[r2SCAN] MgRh2Sn2 (P-3m1): bulk modulus = 124 GPa
[r2SCAN] tetragonal Ge₆Ir₈PbSi₂Sr₂Th (P4mm): bulk modulus = 130 GPa
[r2SCAN] NiAs-type BaO (P6₃/mmc): bulk modulus = 73 GPa; vs expt.: BaO (Fm-3m): bulk modulus = 70.7 GPa (298 K, adiabatic)
[r2SCAN+U] rhombohedral As₆CoO₂₄Zr₄ (R3̄): bulk modulus = 85 GPa
[PBEsol] tetragonal KLaO₇Ta₂ (P4₁22): bulk modulus = 159 GPa
[r2SCAN] tetragonal AsLaO₄ (I4₁/amd): bulk modulus = 117 GPa
[r2SCAN+rVV10] trigonal InK₂Pt₂ (P3̄m1): bulk modulus = 26 GPa
[PBEsol] MoCrAl3Si (Pc): bulk modulus = 141 GPa